DFT (LDA) predicts that Ba2Te2SeS3 (space group Amm2) (remark: doubtful: it includes the strain energy of another functional's geometry) has an E_mix (ref. BaTeSe2 and BaTeS2, both P4mm) of 7.052 meV atom⁻¹.